[HSE06 hybrid DFT] SrYInSnO6 (R3): electron effective mass = 0.34 m0
[r2SCAN meta-GGA] Cs₅CuO₂Te (P4/mmm): electron effective mass = 0.57 m0
[DFT (PBEsol)] AgCdCuSiTe₄ (I4̄) (remark: doubtful: the gap is so narrow that the bands may be inverted): electron effective mass = 0.04 m0
[TASK] CdMgO₂ (R3m): electron effective mass = 0.32 m0
[WC] Mg₂SeTe (P4/mmm): electron effective mass = 0.24 m0
[DFT (PBEsol)] In2Al2P3Sb (R3m): electron effective mass = 0.09 m0
[WC] Al₃AsP₂ (Imm2) (remark: doubtful): electron effective mass = 0.32 m0
[HSE06 hybrid DFT] Ba₂O₆PSb (Fm3̄m): electron effective mass = 0.38 m0
[DFT-LDA] Ge2Bi2STe4 (R3m): electron effective mass = 0.19 m0
[DFT-LDA] AgCl₆IrK₂ (P3̄m1): electron effective mass = 1.20 m0
[HSE06 hybrid DFT] Cd₄S₂SeTe (R3m): electron effective mass = 0.13 m0
[DFT (PBEsol)] AsCsTe₂ (R3m): electron effective mass = 0.11 m0
[r2SCAN meta-GGA] Rb3TaS2Se2 (Fmm2): electron effective mass = 1.06 m0
[DFT (PBEsol)] Cl₆CsIn₂Rb (Cm): electron effective mass = 1.32 m0
[HLE17] AsNaSe₃ (C2/m) (remark: doubtful): electron effective mass = 0.95 m0
[rVV10] Br₃ClPt (Cc) (remark: doubtful): electron effective mass = 1.84 m0